Calculated properties

Calculations on Hf3TaS6TeSe (Cm) with DFT-LDA (remark: doubtful: it includes the strain energy of another functional's geometry) yield a ΔE_f of -1.38 eV per atom.

Calculations on Na2AlGaTe4 (I-42m) with r2SCAN-L yield a ΔE_f of -0.74 eV per atom.

Calculations on KAgF6 (R-3m) with PET-MAD-S 1.6+D3(BJ) (machine-learned potential) yield a ΔE_f of -1.47 eV per atom.

With PET-OMat-S+D3(BJ) (machine-learned potential), we obtain for CsSiSe3 (P-1) a ΔE_f of -0.74 eV per atom.